formula; space group; method; result
Hf4GaC2Se; No. 187; r2SCAN; "mean net atomic charge of Hf from Bader analysis 1.74 e; mean net atomic charge of Ga from Bader analysis -1.09 e; mean net atomic charge of C from Bader analysis -2.29 e; mean net atomic charge of Se from Bader analysis -1.31 e"
(HPOCl3)(AsF6); Pnma; r2SCAN+rVV10; "mean net atomic charge of H from Bader analysis 0.71 e; mean net atomic charge of As from Bader analysis 3.26 e; mean net atomic charge of P from Bader analysis 3.28 e; mean net atomic charge of O from Bader analysis -1.43 e; mean net atomic charge of Cl from Bader analysis -0.54 e; mean net atomic charge of F from Bader analysis -0.70 e"
K3Ce3PuSe8; No. 166; r2SCAN+rVV10; "mean net atomic charge of K from Bader analysis 0.81 e; mean net atomic charge of Ce from Bader analysis 1.85 e; mean net atomic charge of Pu from Bader analysis 1.79 e; mean net atomic charge of Se from Bader analysis -1.22 e"
Ca5LaGa6; No. 65; r2SCAN; "mean net atomic charge of Ca from Bader analysis 1.31 e; mean net atomic charge of La from Bader analysis 1.22 e; mean net atomic charge of Ga from Bader analysis -1.29 e"
Ca5Zn6; Cmmm; r2SCAN; "mean net atomic charge of Ca from Bader analysis 1.32 e; mean net atomic charge of Zn from Bader analysis -1.10 e"
PuRhGa; No. 189; r2SCAN; "mean net atomic charge of Pu from Bader analysis 1.24 e; mean net atomic charge of Rh from Bader analysis -1.21 e; mean net atomic charge of Ga from Bader analysis -0.03 e"
Y6Au2C; P21/c; r2SCAN; "mean net atomic charge of Y from Bader analysis 1.46 e; mean net atomic charge of Au from Bader analysis -2.88 e; mean net atomic charge of C from Bader analysis -2.41 e"
Ra2PaTiO6; Fm-3m; r2SCAN; "mean net atomic charge of Ra from Bader analysis 1.61 e; mean net atomic charge of Pa from Bader analysis 2.82 e; mean net atomic charge of Ti from Bader analysis 2.05 e; mean net atomic charge of O from Bader analysis -1.35 e"
Zr5S4; No. 87; r2SCAN; "mean net atomic charge of Zr from Bader analysis 1.18 e; mean net atomic charge of S from Bader analysis -1.47 e"
CuNbN2; No. 166; r2SCAN; "mean net atomic charge of Cu from Bader analysis 0.59 e; mean net atomic charge of Nb from Bader analysis 2.48 e; mean net atomic charge of N from Bader analysis -1.53 e"
Ni2SeS; Cmm2; r2SCAN; "mean net atomic charge of Ni from Bader analysis 0.46 e; mean net atomic charge of Se from Bader analysis -0.36 e; mean net atomic charge of S from Bader analysis -0.56 e"
La2Pd5Zn5; No. 47; r2SCAN; "mean net atomic charge of La from Bader analysis 1.55 e; mean net atomic charge of Pd from Bader analysis -0.70 e; mean net atomic charge of Zn from Bader analysis 0.08 e"
SrMg3Pt2; C2/m; r2SCAN; "mean net atomic charge of Sr from Bader analysis 1.38 e; mean net atomic charge of Mg from Bader analysis 1.47 e; mean net atomic charge of Pt from Bader analysis -2.89 e"
ScMo2AlC2 MAX phase; -; r2SCAN; "mean net atomic charge of Sc from Bader analysis 1.67 e; mean net atomic charge of Mo from Bader analysis 0.52 e; mean net atomic charge of Al from Bader analysis 0.49 e; mean net atomic charge of C from Bader analysis -1.60 e"
La4Mg3Ga; No. 123; r2SCAN; "mean net atomic charge of La from Bader analysis 0.80 e; mean net atomic charge of Mg from Bader analysis -0.57 e; mean net atomic charge of Ga from Bader analysis -1.50 e"
Mo2Cr; No. 164; r2SCAN; "mean net atomic charge of Mo from Bader analysis -0.16 e; mean net atomic charge of Cr from Bader analysis 0.33 e"
Rb3MgI5; No. 140; r2SCAN+rVV10; "mean net atomic charge of Rb from Bader analysis 0.84 e; mean net atomic charge of Mg from Bader analysis 1.65 e; mean net atomic charge of I from Bader analysis -0.83 e"
Cu2NiAlS4; No. 5; r2SCAN; "mean net atomic charge of Cu from Bader analysis 0.61 e; mean net atomic charge of Ni from Bader analysis 0.77 e; mean net atomic charge of Al from Bader analysis 2.32 e; mean net atomic charge of S from Bader analysis -1.08 e"
K4NaZn3F12; Im-3m; r2SCAN; "mean net atomic charge of K from Bader analysis 0.90 e; mean net atomic charge of Na from Bader analysis 0.90 e; mean net atomic charge of Zn from Bader analysis 1.60 e; mean net atomic charge of F from Bader analysis -0.77 e"
Pt9Cu3B5; No. 189; r2SCAN; "mean net atomic charge of Pt from Bader analysis -0.35 e; mean net atomic charge of Cu from Bader analysis 0.43 e; mean net atomic charge of B from Bader analysis 0.37 e"
TiVAl2; No. 139; r2SCAN; "mean net atomic charge of Ti from Bader analysis 0.88 e; mean net atomic charge of V from Bader analysis 0.11 e; mean net atomic charge of Al from Bader analysis -0.50 e"
Sc4IrPd2Zn; No. 166; r2SCAN; "mean net atomic charge of Sc from Bader analysis 1.58 e; mean net atomic charge of Ir from Bader analysis -2.17 e; mean net atomic charge of Pd from Bader analysis -1.59 e; mean net atomic charge of Zn from Bader analysis -0.98 e"
CaRh2Zn3; No. 191; r2SCAN; "mean net atomic charge of Ca from Bader analysis 1.41 e; mean net atomic charge of Rh from Bader analysis -0.89 e; mean net atomic charge of Zn from Bader analysis 0.12 e"
TaFeNiAl; F-43m; r2SCAN; "mean net atomic charge of Ta from Bader analysis 0.99 e; mean net atomic charge of Fe from Bader analysis -1.28 e; mean net atomic charge of Ni from Bader analysis -1.28 e; mean net atomic charge of Al from Bader analysis 1.56 e"